DFT results

gas-phase oxidative addition Ru(CH3)Cp(CO) + H2O → RuH(CH3)Cp(OH)(CO) by ωB97X-D3(BJ) -> entropy of activation at 298 K with respect to the free reactants (singlet channel, 1 bar standard state) -163.6 J/(mol K), change in zero-point energy on going from the free reactants to the singlet transition state 3.7 kJ mol⁻¹